When HfZrCrMn3 in R3m, no. 160 is calculated with SevenNet-0 (machine-learned potential), the energy of mixing ΔE_mix (reference states: Zr2CrMn3 and Hf2CrMn3, both in space group R-3m) is -1.346 meV/atom.

We ran r2SCAN meta-GGA on a substitutional Ta impurity at the Al site in WAlO4 in C2/m, no. 12 (16.7% Ta doping) and found that its unit cell dimension a is 9.215 Å, its lattice constant b is 5.718 Å, its c is 4.630 Å, its avg. dopant–NN distance (6 neighbors) is 1.966 Å and its change in average atomic volume is 2.657 %.

We ran TM on a neutral Se interstitial in Sb2SeTe2 in Pnma, no. 62 (supercell size: 40 atoms, reference: pure elements) (remark: doubtful: it includes the strain energy of another functional's geometry) and found that its defect formation enthalpy ΔHf is 0.23 eV.

When a substitutional Zn impurity at the Al site in BiAlB2O6 in C2, no. 5 (1 of 4 replaced) is calculated with PBE0, the theoretical largest energy gap near the Fermi level is 4.649 eV, the theoretical E_gap (HOMO-LUMO) is 1.478 eV, the net μ_spin per cell is 1 Bohr magnetons and the largest local spin magnetic moment μ_spin is 0.232 Bohr magnetons.

We ran DFT (PBEsol) on a substitutional Pd impurity at the Ag site in AgAl4 in I4/mmm, no. 139 (1 of 5 replaced) (remark: doubtful) and found that its DOS within ~0.4 eV of EF is 0.326 states/eV per atom.

We ran HISS on a film with its surfaces parallel to the (110) planes of Pd8Te (roughly 12 Å in thickness, outermost Pd sites occupied by Pt) (remark: doubtful: this k-mesh is coarse for a metal) and found that its work function Φ is 5.73 eV.

When a neutral H interstitial in WRuNi2 in P4/mmm, no. 123 (supercell size: 32 atoms, reference: pure elements) is calculated with DFT (PBEsol), the defect formation enthalpy ΔHf is 0.10 eV.

When a (110) film of CoPtCuAl5 (about 8 Å thick) is calculated with MS-PBEl, the DOS within ~0.2 eV of EF is 0.368 states/eV per atom, the spin polarisation near the Fermi level is -1.91 % and the largest local spin magnetic moment μ_spin is 0.888 Bohr magnetons.

We ran optB88-vdW on a neutral F monovacancy in Rb2TeO2F4 in I4/m, no. 87 (supercell of 36 atoms) and found that its net μ_spin per cell is 1 Bohr magnetons and its largest local spin magnetic moment μ_spin is 0.267 Bohr magnetons.

We ran OFR2 on Hf2AlN MAX phase in P63/mmc, no. 194 and found that its DOS within ~0.4 eV of EF is 0.340 states/eV per atom.

We ran r2SCAN meta-GGA on a neutral Ni monovacancy (site 3 of 3) in PtNi5Al6 in Pmmm, no. 47 (supercell of 24 atoms) and found that its mean radial shift ⟨Δr⟩ of the defect's first neighbours (negative if inward) is -0.053 Å and its maximum displacement of a host atom from its unrelaxed position is 0.078 Å.

When a neutral In monovacancy (10-fold site) in CaPd2In7 in I4/mmm, no. 139 (supercell size: 30 atoms, reference: pure elements) is calculated with DFT (PBEsol), the defect formation enthalpy ΔHf is 2.03 eV.

When a substitutional Sn impurity at the Sb site in Ti2PSb in P63/mmc, no. 194 (1 of 8 replaced) is calculated with PBEsol+SOC, the energy of substitution is 0.71 eV.

We ran DFT (PBEsol) on Ga2Al3O8 in C2/m and found that its wavenumber of the lowest-lying optical phonon at the Brillouin zone centre (negative if imaginary) is 155.3 cm^-1.

When HfTiW2O8 in Cm, no. 8 is calculated with PET-OMAD-S+D3(BJ) (machine-learned potential), the average volume per atom is 12.6 A^3/atom.

We ran r2SCAN+SOC on a substitutional Au impurity at the Cu site (site 1 of 2) in Ag3Cu4 in R3, no. 146 (1 of 16 replaced) (remark: doubtful: it includes the strain energy of another functional's geometry) and found that its energy of substitution is -0.36 eV.

We ran HSE06 hybrid DFT on a neutral W-on-Ta antisite (next to 1 Nb, 3 Ta and 4 W) in Ta3Nb2W5 in P2/m (40-atom cell) and found that its DOS within ~0.4 eV of EF is 0.649 states/eV per atom.

When the (100) surface of Nb2S in P4/nmm (6.7 Å film) is calculated with PET-MAD-S 1.6 (machine-learned potential), the surface formation energy is 2.07 J m-2.

When Hf4TaNb3N8 in Pm, no. 6 is calculated with r2SCAN meta-GGA, the unit cell dimension a is 7.616 Å, the lattice constant b is 3.054 Å and the c is 7.651 Å.

We ran DFT-LDA on Ga4Al2As3P3 in C2, no. 5 (remark: doubtful) and found that its electron band mass is 0.26 m0.

We ran r2SCAN meta-GGA on the (001) surface of Sc5Co2 in C2/c (9.5 Å film) and found that its surface formation energy is 1.46 J m-2.

We ran DFT (PBEsol) on a substitutional C impurity at the O site (site 3 of 4) in orthorhombic lanthanum tantalate (1 of 16 replaced) and found that its unit cell dimension a is 3.929 Å, its lattice constant b is 14.65 Å, its c is 5.712 Å, its average nearest-neighbor distance at the doped site is 2.105 Å and its change in average atomic volume is 1.548 %.

When a substitutional Pb impurity at the In site in a sheet of InGaTe2 (1 of 9 replaced) is calculated with r2SCAN+rVV10, the net μ_spin per cell is 1 Bohr magnetons and the largest local spin magnetic moment μ_spin is 0.180 Bohr magnetons.

We ran SevenNet-0 (machine-learned potential) on a substitutional Pb impurity at the Sn site (site 2 of 3) in Sn3Ge3Se5Te in P3m1, no. 156 (1 of 9 replaced) and found that its energy of substitution is -0.13 eV.